Simulation summary

compound & system & theory & E$_{vac}$ − E$_{VBM}$ [eV] \\
\hline
C3NH5Cl & sheet & r²SCAN & 7.08 \\
Sb2SeS2 & sheet, +1.5% biaxial strain in its plane & PBEsol+D3(BJ) & 5.33 \\